Computed values

Crystal & System & Functional & Remark & Infrared intensity I⊥ (per cell, field perpendicular to the surface plane) [km/mol] \\
\hline
hydroxylated α-cristobalite SiO2(101) (single silanols, 4.9 OH/nm²) & band of the bend of OH bonded to Ru (one mode per cell) at the reacting site after the step O-Ru(C5H5)* + H2O + H2O → O-Ru(OH)* + CpH + H2O (earlier: RuCp2 binds at O-H and loses Cp as CpH), 1.6 nm² cell & rev-vdW-DF2 & not checked against measurements; the product may have lower forms & 9.0 \\